r2SCAN run on Rb2NaSnOF5 in I4mm finished: ΔEf = -2.76 eV atom⁻¹
r2SCAN+rVV10 run on Ag2GaTeSe4 in P1 finished: mean Bader atomic volume of silver = 21.4 Å3, mean Bader atomic volume of gallium = 14.4 Å3, mean Bader atomic volume of tellurium = 28.9 Å3, mean Bader atomic volume of selenium = 29.9 Å3
r2SCAN run on intermetallic Au3Zn4 in R-3m finished: ε1 at 633 nm = -21, Im(ε) at 633 nm = 12
r2SCAN run on barium iridium nitride (Ba2IrN2) in I4/mmm finished: atomic volume = 22.6 A^3/atom
r2SCAN with spin–orbit coupling run on RbLi6SbO6 in R-3m finished: valence-band spin splitting = 0.00 meV, valence-band spin-splitting strength αv = 0.00 eV Å, spin splitting ΔCB = 0.00 meV, spin-splitting parameter α of the conduction band = 0.00 eV Å
r2SCAN+U+rVV10 run on manganese hafnium fluoride (MnHfF6) in C2/m finished: Mn local moment = 4.22 Bohr magnetons
r2SCAN+rVV10 shifted to the HSE06 gap run on C4H3AgN2O in P21/c finished: direct optical absorption onset E_onset at 1 μm⁻¹ = 4.03 eV, computed onset–gap separation (E_onset − E_gap) = 0.24 eV, direct optical absorption onset E_onset at 10 μm⁻¹ = 4.30 eV, α_dir(589 nm) = 0.00 per μm, theoretical maximum power conversion efficiency of a 0.5 μm thick solar cell from direct absorption = 0.0 %
r2SCAN+rVV10 run on BaSbO2I in Cmcm finished: minimum Sb–O interatomic distance = 2.11 Å, minimum Ba–O interatomic distance = 2.71 Å, minimum Ba–I interatomic distance = 3.47 Å
r2SCAN+rVV10 run on ordered CsMg0.5Zn0.5P in Ibam finished: me* = 0.39 mₑ
r2SCAN+rVV10 run on Sr2CaYTe4 in P2/m finished: DOS at EF with SOC = 0.29 per eV per atom
r2SCAN run on Rb2Cu2Si8O19 in P21/m finished: K/G = 1.23, longitudinal acoustic velocity = 4.95 km s⁻¹, transverse speed of sound = 3.09 km s⁻¹, Debye sound velocity vD = 3.41 km s⁻¹, TD = 409 K, minimal lattice thermal conductivity (k_min) = 1.0 W/(m K)
r2SCAN run on intermetallic MgCu5Al2 in P4/mmm finished: L* = 74, a* value = -5, yellowness (b*) = -10, chroma in the CIE L*a*b* colour space = 11
r2SCAN run on Sr3Sc2(SeO3)6 in R-3c finished: mean Bader atomic volume of strontium = 17.4 Å3, mean Bader atomic volume of scandium = 8.4 Å3, mean Bader atomic volume of selenium = 16.8 Å3, mean Bader atomic volume of oxygen = 15.9 Å3
r2SCAN+rVV10 run on (ClO2)NbF6 in Pmmn finished: me* = 8.80 mₑ
r2SCAN shifted to the HSE06 gap run on Ag4ClF3 in Pmmn finished: RI (long-wavelength limit) = 1.97, electronic dielectric constant = 3.90, refractive index n (λ = 589 nm) = 2.04, static electronic birefringence = 0.010, birefringence at 589 nm = 0.010, direct optical absorption onset E_onset at 1 μm⁻¹ = 3.45 eV
r2SCAN shifted to the HSE06 gap with spin–orbit coupling run on sodium uranium selenide (Na4USe5) in I4/m finished: computed onset–gap separation (E_onset − E_gap) = 0.11 eV, direct optical absorption onset E_onset at 10 μm⁻¹ = 1.56 eV, α_dir(589 nm) = 8.7 per μm, theoretical maximum power conversion efficiency of a 0.5 μm thick solar cell from direct absorption = 29.3 %